formula; space group; case; functional; result
beryllium cadmium mercury telluride (BeCdHgTe3); Cm; (010) surface, 10.9 Å film; r²SCAN-L; electron affinity χ 3.69 eV
barium cobalt germanide (BaCo2Ge2); I4/mmm; -; PBEsol+SOC; density of states within about 0.4 eV of the Fermi energy 0.562 states/eV per atom